DFT results

an O vacancy near the interface of amorphous La2O3 on amorphous HfO2 (2.3 Å into the amorphous HfO2 from interface 1, at a site bonded to 3 Hf) was studied in TASK (remark: one site in one model; shallow levels aren't counted; a lower structure may be missing), where its stable charge state at the VBM of amorphous La2O3 equals 2 e and its thermodynamically stable charge state for EF at the a-La2O3 CBM equals 0.00 e. Within HSE06 hybrid DFT, an O vacancy with added H near the interface of amorphous La2O3 on amorphous SiO2 (6.1 Å into the amorphous La2O3 from interface 1) (remark: one site in one model; shallow levels aren't counted; the passivant doesn't stay bonded at the defect; includes a wider rearrangement of the stack; its depth differs with its charge) is found to have a stable charge state at the VBM of amorphous La2O3 of 3 e and a thermodynamically stable charge state for EF at the a-La2O3 CBM of 1 e.